{"formula": "zinc-blende cadmium selenide", "sg": "F-43m", "case": "wavelength: 630, thickness: 500, diameter: 5, bias: 0, gap: HSE06, bands: semilocal, shift: 0.39", "xc": "AMSET (on r2SCAN's bands)", "remark": "with an input set by hand", "μ_n (photodiode) [cm2/V·s]": 553.7, "photodiode hole mobility μ_h [cm2/V·s]": 30.0}
{"formula": "AlGaHgGeAs4", "sg": "P-42_1m", "xc": "AMSET (on HSE06's bands)", "μ_n (photodiode) [cm2/V·s]": 4493.5, "photodiode hole mobility μ_h [cm2/V·s]": 204.2}